Simulation summary

When NbMn3RbO9 [Pmn21] is calculated with PBE+U, the E_f is -2.1 eV atom⁻¹.
We ran GFN1-xTB (tight binding) on Co2NiSi6 [P-3m1] (-1.2% biaxial strain in the (0001) plane) and found that its lowest ω_opt(Γ) (< 0 if imaginary) is 49.68 1/cm.